Simulation summary

Formula  Space group  Case  Functional  Result  observed
monoclinic FeNaO2  C2/m, No. 12  uniaxial [001] strain of +2%  r2SCAN  largest single-site spin moment (m_max) 4.073 Bohr magnetons  unstrained FeNaO2 (β, Pna21): ordered moment 4.2 μB (for Fe, 290 K)
Zr3Si3N8  Imm2  -  HSE06  theoretical smallest valence-to-conduction band gap at the same k-point 2.304 eV  -